Simulation summary

rhombohedral Sc3TiNb3N8 (R-3m)
functional: r²SCAN
formation energy: -1.7 eV/atom

monoclinic ordered ScHf0.5Ti0.5N2 (P2/m)
functional: r²SCAN
formation energy: -2.1 eV/atom

orthorhombic Mg2Co5B4 (Fmmm)
functional: r²SCAN
formation energy: -0.2 eV/atom

monoclinic V5Se2S6 (C2/m)
functional: r²SCAN
formation energy: -1.1 eV/atom

VCo2Pt6 (Fmmm)
functional: r²SCAN
formation energy: -0.3 eV/atom

tetragonal PuIF (P4/nmm)
functional: r2SCAN+rVV10
formation energy: -2.5 eV/atom

CaCoSi3 (I4mm)
functional: r²SCAN
formation energy: -0.4 eV/atom

CePdPb (P-62m)
functional: r²SCAN
formation energy: -0.8 eV/atom

NiAgSb2 (P-3m1)
functional: r²SCAN
formation energy: -0.1 eV/atom

orthorhombic Ba2Zn5Si (Cmcm)
functional: r²SCAN
formation energy: -0.2 eV/atom

HfCu4Al (F-43m)
functional: r²SCAN
formation energy: -0.2 eV/atom

triclinic C17H16N2O4 (P-1)
functional: r2SCAN+rVV10
formation energy: -0.2 eV/atom

rhombohedral CsHgGa2Br8 (R-3)
functional: r2SCAN+rVV10
formation energy: -1.0 eV/atom

cubic ScPuF6 (Fm-3m)
functional: r²SCAN
formation energy: -4.1 eV/atom

Rh2CuSi (Fm-3m)
functional: r²SCAN
formation energy: -0.6 eV/atom

hexagonal Gd3CdAlS7 (P63)
functional: r²SCAN
formation energy: -1.8 eV/atom

monoclinic TiPd6Au2 (C2/m)
functional: r²SCAN
formation energy: -0.3 eV/atom

Hf2NbAl (P4/mmm)
functional: r²SCAN
formation energy: -0.2 eV/atom

monoclinic Y6C2AsS3 (C2/m)
functional: r²SCAN
formation energy: -1.7 eV/atom

tetragonal Y5Co2Bi (I4/mcm)
functional: r²SCAN
formation energy: -0.3 eV/atom

rhombohedral K3Li3MgBr8 (R-3m)
functional: r2SCAN+rVV10
formation energy: -1.8 eV/atom

rhombohedral Sm2Rh3Ge (R-3m)
functional: r²SCAN
formation energy: -0.9 eV/atom

tetragonal Sc4Mn4Si7 (I4/mmm)
functional: r²SCAN
formation energy: -0.6 eV/atom

monoclinic Ca5Ag5Zn2 (C2/m)
functional: r²SCAN
formation energy: -0.3 eV/atom

cubic BaCu3Mn4O12 (Im-3)
functional: r2SCAN+U
formation energy: -1.6 eV/atom

trigonal RbLaZnBr6 (P-31c)
functional: r2SCAN+rVV10
formation energy: -1.7 eV/atom

trigonal NaU(SO4)2·H2O (P3221)
functional: r2SCAN+U
formation energy: -2.0 eV/atom

tetragonal CrRuIr6 (P4/mmm)
functional: r²SCAN
formation energy: -0.1 eV/atom

triclinic C15H18N2O (P1)
functional: r2SCAN+rVV10
formation energy: -0.1 eV/atom

rhombohedral HgZr4(PO4)6 (R-3)
functional: r²SCAN
formation energy: -2.8 eV/atom

hexagonal CaAlGe (P63/mmc)
functional: r²SCAN
formation energy: -0.5 eV/atom

tetragonal MgNb4Ru5 (P4/mmm)
functional: r²SCAN
formation energy: -0.3 eV/atom